DFT results

## MgTe (P6422)
PBE0@PBE results
computed largest gap near EF: 3.140 eV
computed HOMO-LUMO energy gap ΔEHL: 3.140 eV
measured: MgTe (phase not stated): band gap = 3.6 eV

## GeSb2Se2Te2 (R3m)
r2SCAN+rVV10 results
computed largest gap near EF: 0.442 eV
computed HOMO-LUMO energy gap ΔEHL: 0.442 eV

## ordered GaSe0.5S0.5, neutral vacancy on the sulfur sublattice in a sheet, 32 atoms/cell
PBE+D3 results
computed largest gap near EF: 1.027 eV
computed HOMO-LUMO energy gap ΔEHL: 1.027 eV

## Y2GaInN4 (R-3m)
PBE0@PBE results
computed largest gap near EF: 3.356 eV
computed HOMO-LUMO energy gap ΔEHL: 3.356 eV

## CdZn7S8 (P3m1)
PBE results
computed largest gap near EF: 1.571 eV
computed HOMO-LUMO energy gap ΔEHL: 1.571 eV

## HfZr2TiO8 (P2), S substituting for O (site 2 of 4), 1 in 32
HSE03 results
computed largest gap near EF: 3.581 eV
computed HOMO-LUMO energy gap ΔEHL: 3.581 eV

## GeSiO4 (Cmmm), N substituting for O (next to 2 Ge and 1 Si), under -1% of biaxial strain in the (001) plane ({001} on the underlying tetragonal axes), 6.25% N
PBE0@PBE results
remark: doubtful
computed largest gap near EF: 3.245 eV

## ordered Na0.5Li1.5S (Fd-3m), zinc substituting for sodium, 1/4 substitution
LDA results
computed largest gap near EF: 1.533 eV
computed HOMO-LUMO energy gap ΔEHL: 0.000 eV

## Cd3Hg3STe5 (Cm), neutral antisite tellurium on the mercury sublattice (site 1 of 3), 36 atoms/cell
HSE06 results
computed largest gap near EF: 0.892 eV
computed HOMO-LUMO energy gap ΔEHL: 0.892 eV

## ordered GeS0.5Te0.5 (R3m)
rev-vdW-DF2 results
computed largest gap near EF: 0.601 eV
computed HOMO-LUMO energy gap ΔEHL: 0.601 eV

## Ge3Sn3N8 (Pm), Al substituting for Ge (site 1 of 3), 1 in 6
HSE06 results
computed largest gap near EF: 1.155 eV
computed HOMO-LUMO energy gap ΔEHL: 0.151 eV
maximum atom-resolved spin moment: 0.441 μB

## ordered Na0.25Li0.75H (Pm-3m), neutral vacancy on the lithium sublattice, 32 atoms/cell
HSE06 results
remark: doubtful: the moment doesn't fit the electron count, so bands are partly filled on this k-mesh
computed largest gap near EF: 4.244 eV
computed HOMO-LUMO energy gap ΔEHL: 0.000 eV
total spin magnetic moment of the cell: 0.750 μB
maximum atom-resolved spin moment: 0.102 μB